DFT results

r2SCAN predicts that the (111) surface of LiCu2Si (space group Fm-3m) (ending in half a plane of Li over Cu) has an outward displacement of the outermost Li atoms relative to the slab centre of 0.15 angstrom. r2SCAN gives the (100) surface of La2HfSe5 (space group Pnma) (ending in HfSe over 2 Se) an outward displacement of the outermost Hf atoms relative to the slab centre of -0.92 angstrom and an outward displacement of the outermost Se atoms relative to the slab centre of 0.04 angstrom. r²SCAN+rVV10 gives rhombohedral SnSb2Te4(0001) (space group R-3m) (Te-terminated, with Sb beneath) an outward displacement of the outermost Te atoms relative to the slab centre of -0.02 angstrom. r2SCAN predicts that orthorhombic W2CoB2(011) (space group Immm) (terminated by a half-occupied layer of Co, with WB beneath) has an outward displacement of the outermost Co atoms relative to the slab centre of -0.16 angstrom. r²SCAN+rVV10 predicts that the (101) surface of Rb2C6O4Br2·2H2O (space group P21/c) (ending in Rb (out of RbC2O2H) over Br, half a plane of H, O, C, C2O2H (out of RbC2O2H), RbC2O2H, C, O, Br, 2 H, Br, O, C, RbC2O2H and RbC2O2H) has an outward displacement of the outermost Rb atoms relative to the slab centre of -0.13 angstrom. r2SCAN predicts that tetragonal MgPt5As(100) (space group P4/mmm) (terminated by a half-occupied layer of MgPt2, with Pt3As beneath) has an outward displacement of the outermost Mg atoms relative to the slab centre of -0.04 angstrom and an outward displacement of the outermost Pt atoms relative to the slab centre of -0.10 angstrom. r²SCAN+rVV10 gives orthorhombic Cs3HgBr5(001) (space group Pnma) (Br-terminated, with Br and 2 Cs beneath) an outward displacement of the outermost Br atoms relative to the slab centre of -0.05 angstrom. r²SCAN+rVV10 predicts that orthorhombic K2PtTe2(001) (space group Immm) (K-terminated, with PtTe2 beneath) has an outward displacement of the outermost K atoms relative to the slab centre of -0.32 angstrom. r2SCAN gives the (010) surface of Ga3AlO6 (space group P-1) (ending in 2 O over GaAlO2) an outward displacement of the outermost O atoms relative to the slab centre of -0.03 angstrom. r2SCAN gives rhombohedral Sr7Nb6O21(0001) (space group R-3) (Sr-terminated, with 3 O beneath) an outward displacement of the outermost Sr atoms relative to the slab centre of -0.39 angstrom. r2SCAN predicts that orthorhombic TaMn2B4(011) (space group Immm) (terminated by a half-occupied layer of Ta, with Mn beneath) has an outward displacement of the outermost Ta atoms relative to the slab centre of -0.11 angstrom. r²SCAN+U predicts that the (01-12) surface of ZnCrF6 (space group R-3) (ending in F over 2 F) has an outward displacement of the outermost F atoms relative to the slab centre of 0.07 angstrom. r2SCAN gives cubic ZrMn4Al(100) (space group F-43m) (terminated by a half-occupied layer of Al, with 2 Mn beneath) an outward displacement of the outermost Al atoms relative to the slab centre of -0.27 angstrom. r2SCAN predicts that rutile ZnF2(101) (F-terminated, with Zn beneath) has an outward displacement of the outermost F atoms relative to the slab centre of -0.06 angstrom. r2SCAN predicts that the (10-12) surface of V5P3 (space group P63/mcm) (ending in P over V) has an outward displacement of the outermost P atoms relative to the slab centre of 0.04 angstrom. r2SCAN gives tetragonal TiGa2(101) (space group I41/amd) (Ga-terminated, with Ga, Ga and Ti beneath) an outward displacement of the outermost Ga atoms relative to the slab centre of -0.20 angstrom.